Calculated properties

Cd5Se4I2 (Pm) by r²SCAN, averaged at 300 K -> mean hole mass 1.99 mₑ
Lu2CI2 (R-3m) by r²SCAN+D4, averaged at 300 K -> mean hole mass 0.62 mₑ
orthorhombic CaZrO3 (Pnma) by r²SCAN, averaged at 300 K -> mean hole mass 2.71 mₑ